First-principles data

We ran r2SCAN on interstitial Sc (Scᵢ) in orthorhombic In₂Mo₃O₁₂ and found that its change of the cell's net moment with one Sc atom added is 1 μB.